DFT results

copper gallium oxide (01-12) contacted by niobium diselenide (0001)
functional: r²SCAN+rVV10 with HSE06 band edges
remark: this method failed a lab check: a barrier's change between two metals on one substrate
n-type SBH: 1.52 eV
p-type SBH: 0.92 eV